First-principles data

## HfF4(100) surface, ligand transfer F* + BCl3 → Cl* + BFCl2, which hands Cl to a top Hf atom (originally bonded to 6 F; already with 1 Cl in place of as many F), 1.52 nm² cell
rev-vdW-DF2//r2SCAN+rVV10 results
remark: r2SCAN+rVV10 missed its lab check on barriers; no saddle was found
Ea from the adsorbed state: 0.37 eV

## H-Ge(110) surface with each top Ge atom singly terminated, etch step (*Ge)Ge(OH)3 + H2O(g) + NH3(g) → *GeH + Ge(OH)4(g) + NH3(g) (H2O breaking the last Ge-Ge back bond, with NH3 as the proton's relay; once the site has reacted with 2 H2O), 1.36 nm² cell
HSE06-D3(BJ)//r2SCAN+rVV10 with a ωB97M-V cluster correction results
remark: r2SCAN+rVV10 missed its lab check on barriers
Ea (from the adsorbed state): 0.99 eV
energy of the transition state with respect to the infinitely separated reactants: 0.07 eV
overall activation energy (maximum energy rise from any state to any later state, desorption included): 0.99 eV

## mono-H diamond(100)-(2×1), one H per dimer atom, etch step H2O2(g) → H2O (near the surface, with no covalent bond to it) + O (on a further C and a further H), with the surface's C-H parted (the first reaction of H2O2 near the C-C back bond of (*C)2(*CH)CH), 1.01 nm² cell
HSE06-D3(BJ)//r2SCAN+rVV10 results
remark: r2SCAN+rVV10 missed its lab check on barriers; another bond may react more easily; its electronic state is in doubt
Ea from the adsorbed state: 1.83 eV
ETS − E_separated reactants: 1.65 eV
reverse reaction barrier: 4.78 eV
overall barrier (largest rise from any state to a later one): 1.83 eV

## α-cristobalite SiO2(101) slab with 4.9 single Si–OH groups per square nanometer of surface, reaction Ge-O-H* + SiH(NMe2)3 → Ge-O-SiH(NMe2)2* + HNMe2 (next cycle's ligand exchange; following O-H* + GeCl4 → O-GeCl3* + HCl and then O-GeCl3* + H2O → O-GeCl2(OH)* + HCl and then O-GeCl2(OH)* + H2O → O-GeCl(OH)2* + HCl and then O-GeCl(OH)2* + H2O → O-Ge(OH)3* + HCl; the grafted Ge is bonded to one O of the surface), 1.63 nm² cell
HSE06-D3(BJ)//r2SCAN+rVV10 with a ωB97M-V cluster correction results
remark: r2SCAN+rVV10 missed its lab check on barriers; a higher saddle may lie on the way; a lower path may exist
activation energy Ea measured from the adsorbed state: 0.70 eV
barrier height measured from the separated reactants: -0.51 eV
reverse energy barrier from the product state before desorption: 1.09 eV
overall activation energy (maximum energy increase from any state to any later state, including desorption): 0.70 eV

## hydroxylated α-Al2O3(0001), with 15.3 bridging OH per nm², reaction O-H* + TiF4 → O-TiF3* + HF (first ligand exchange), 1.37 nm² cell
RPBE//r2SCAN+rVV10 results
remark: r2SCAN+rVV10 missed its lab check on barriers
activation energy Ea measured from the adsorbed state: 0.39 eV
barrier height measured from the separated reactants: 0.70 eV
reverse energy barrier from the product state before desorption: 1.06 eV
overall activation energy (maximum energy increase from any state to any later state, including desorption): 0.70 eV

## ZnF2(110) with one added ZnF2 unit, ligand transfer F* + Hhfac → hfac* + HF, which hands hfac to the added Zn atom (originally bonded to 5 F), 1.65 nm² cell
RPBE//r2SCAN+rVV10 results
remark: r2SCAN+rVV10 missed its lab check on barriers
Ea from the adsorbed state: 0.06 eV
ETS − E_separated reactants: -0.01 eV
transition-state energy relative to the adsorbed products: 0.09 eV

## hydrogenated amorphous silicon carbide (SiC:H) with 42% H (modelled as Si40C44H60), reaction Si-Si + H2S → Si-SH + H-Si of one molecule with one Si-Si bond, at the bond with the lowest transition state found
PBE0-D3(BJ) on r2SCAN+rVV10 geometries results
remark: barely checked against measurements; the glass is a bond-switching model; probably about 0.2 eV too low, to judge by coupled cluster on molecules
activation barrier ΔE‡ referenced to the molecule's most stable precursor state at the bond: 1.27 eV

## unmodified (001) face of monoclinic-phase ZrO2, etch step CH3Cl(g) → CH3 (on 1 O) + Cl (on 2 Zr) (CH3Cl breaking its C-Cl bond), 1.07 nm² cell
RPBE//r2SCAN+rVV10 results
remark: not checked against measurements; the surface is metastable, as it has a lower form
Ea from the adsorbed state: 1.84 eV
ETS − E_separated reactants: 1.79 eV
reverse reaction barrier: 2.62 eV

## a-Si3N4 with coverages of 4.3 nm⁻² for F and 4.3 nm⁻² for NH, etch step (*N)SiF3 + CF4(g) → *N(CF3) + SiF4(g) (CF4 breaking the last Si-N back bond; once the site has reacted with 2 HF), at the Si that starts bonded to F at 1.57, F at 1.58, F at 1.58 and N at 1.67 Å, whose 1.67 Å bond breaks, 1.16 nm² cell
HSE06-D3(BJ)//r2SCAN+rVV10 results
remark: r2SCAN+rVV10 missed its lab check on barriers; a structure isn't fully relaxed; its edge-sharing tetrahedra may be unusually reactive; its electronic state is in doubt; one patch of a glass that a learned potential made; one site of one small amorphous model; the surface is metastable, as it has a lower form
Ea (from the adsorbed state): 4.04 eV
energy of the transition state with respect to the infinitely separated reactants: 3.78 eV
backward activation energy Ea,b (adsorbed products as reference): 4.50 eV
overall activation energy (maximum energy rise from any state to any later state, desorption included): 4.04 eV

## otherwise clean InN(11-20) surface, reaction H2O(g) + CH3* → OH* + CH4(g) (exchange with a surface group; the molecule's H atom bonds to the surface group's C atom, and the rest of the molecule stays on the surface) at a surface In atom, a neighbouring N bears H, 1.40 nm² cell
rev-vdW-DF2//r2SCAN+rVV10 results
remark: not checked against measurements
Ea from the adsorbed state: 1.20 eV
ETS − E(separated reactants): -0.04 eV

## Si0.5Ge0.5(100)-(2×1), with one H on each dimer atom, etch step (*Ge)2(*SiH)Ge• + NF3(g) → (*Ge)2(*SiH)GeF + NF2(g) (the dangling bond taking F from NF3), 1.22 nm² cell
RPBE//r2SCAN+rVV10 results
remark: r2SCAN+rVV10 missed its lab check on barriers; one random arrangement of the alloy; semilocal DFT tends to lower or remove radicals' barriers
Ea (from the adsorbed state): 0.06 eV
energy of the transition state with respect to the infinitely separated reactants: 0.17 eV
backward activation energy Ea,b (adsorbed products as reference): 2.11 eV
overall activation energy (maximum energy rise from any state to any later state, desorption included): 0.17 eV

## Hf2Si2O5N2 (amorphous), reaction Hf-O + HBr → Hf-Br + H-O of one molecule with one Hf-O bond, at the bond with the lowest transition state found
r2SCAN+rVV10 results
remark: barely checked against measurements; a learned potential made the glass; probably about 0.2 eV too low, to judge by coupled cluster on molecules; the search is unsure in glasses with a metal; the molecule may have easier ways to react; the attacked bond doesn't fully break
activation barrier ΔE‡ referenced to the molecule's most stable precursor state at the bond: 0.14 eV

## mono-F-terminated Si(100)-(2×1) (one F bonded to each dimer atom), etch step (*Si)2(*SiF)GeF + HF(g) → (*Si)2GeF2 + *SiHF (HF breaking the Ge-Si dimer bond; Ge in place of the reacting Si atom), 1.18 nm² cell
r2SCAN+rVV10 results
remark: this method missed its lab check on barriers
Ea from the adsorbed state: 1.73 eV

## Ru(10-10) with its terrace covered by 4.4 F per nm², etch step *RuO3 + *F → RuO3F(g) (the Ru is an adatom, and takes F from the terrace), 0.92 nm² cell
RPBE//r2SCAN+rVV10 results
remark: not checked against measurements; its electronic state is in doubt; r2SCAN+rVV10's magnetism here may be an artefact; the saddle may be that of another motion
E_act: 0.12 eV
transition-state energy relative to the adsorbed products: 0.38 eV

## bare W(110), reaction Me* → CH2* + H* (ligand's decomposition on a metal; following CH4 → Me* + H), 1.13 nm² cell
RPBE//r2SCAN+rVV10 results
E_act: 0.60 eV
Ea,rev: 0.85 eV

## otherwise H-terminated 4H-SiC(0001), reaction H(g) + CH3* → CH2* + H2(g) (abstraction by a radical) at a surface Si atom, a neighbouring Si bears H, 0.98 nm² cell
HSE06-D3(BJ)//r2SCAN+rVV10 results
remark: r2SCAN+rVV10 missed its lab check on barriers
Ea from the adsorbed state: 0.43 eV
ETS − E(separated reactants): 0.40 eV
energy barrier of the reverse surface reaction, from adsorbed products: 0.47 eV
overall activation energy, largest rise from any state to a later one, with desorption included: 0.43 eV